First-principles data

Formula & Space group & System & Method & Lowest zone-center optical phonon frequency (negative if imaginary) [cm-1] \\
\hline
Cd5STe4 & R3m & - & DFT-PBEsol & 20.90 \\
triclinic Ag2BeGeSeTe3 & P1, No. 1 & (001) biaxial strain, ε = +1.5% & PET-OMAD-S (machine-learned potential) & 30.82 \\